According to HSE06, orthorhombic RuIr$_{2}$ZnGa$_{2}$Ge$_{2}$ in Pnna has a computed min. direct gap of 0.54 eV.